Simulation summary

According to r2SCAN+rVV10//rev-vdW-DF2, atomic Cl adsorbed on Co/Si-terminated CoSi(100) precovered with 16.6 Si per nm² (1.56 nm² cell) (remark: the same calculation in rev-vdW-DF2 missed its lab check on clean surfaces; the surface itself rearranges; the layer rearranges into a lower form than its reference; the slab's lower magnetic state isn't used; the clean surface's cell may differ in width) has a coverage-induced change in adsorption energy from the clean surface (positive if weaker) of -0.77 eV.

According to r2SCAN+rVV10//rev-vdW-DF2, *HCOO → *HCO + *O over Ru(0001) (remark: not checked against measurements) has a reaction energy for separately adsorbed reactants and products of -0.22 eV.

According to r2SCAN, the 30° Shockley partial on (0001) in InN (P6_3mc) (Burgers vector 1/3⟨1-100⟩, line along ⟨11-20⟩, glide plane (0001), core structure: glide set, unreconstructed, dipole array with cores 17 Å apart) (remark: not checked against measurements; the cell has little or no gap, so it may not be converged) has a minimum bond angle at the In core of 96 ° and an upper limit of the bond-angle range at the In core of 130 °.

At the r2SCAN+rVV10 level, a gain peak (mostly the C-H stretch of CH bonded to three C) in the infrared difference spectrum (after less before, reacting groups only, field normal to the surface, 20 cm-1 line width) of the step C-H* + MoO2Cl2 → C-MoO2Cl* + HCl on diamond(111), with one H on each top C atom (0.9 nm² cell) (remark: not checked against measurements; the product may have lower forms) shows an IR band strength gained per cell, quoted for a single line with the same peak height of 4.5 km/mol.